DFT results

HfIrRhNi [Pmmm, No. 47], neutral Ni-on-Ir antisite defect (Ni_Ir), calculated in a cell of 32 atoms | r²SCAN | density of states within about 0.4 eV of the Fermi level: 0.810 states/eV per atom
Pt₂Au₂Cu₃ [P1̄, No. 2] | DFT-LDA (remark: doubtful: it includes the strain energy of another functional's geometry) | formation energy: 0.0 eV per atom
Ti₂Sn [P6₃/mmc, No. 194], Hf substituting for Ti (Hf_Ti) (14-fold site), sublattice concentration 1/24 | HSE | density of states within about 0.4 eV of the Fermi level: 0.428 states/eV per atom
Mg₃ScZn₈ [P3m1, No. 156], neutral Mg vacancy defect (Vac_Mg) (next to 4 Mg and 12 Zn), calculated in a cell of 36 atoms | GGA-PBEsol | density of states within about 0.4 eV of the Fermi level: 0.373 states/eV per atom